Simulation summary

## KLa5H5S4(01-18) (R3m)
r²SCAN results
surface energy: 0.6 J/m2